Calculated properties

Task: estimate the PBEsol result for Mg2Cd8S6TeSe3 (Pm) (at 2 GPa).
Answer: calculated bandgap energy 0.73 eV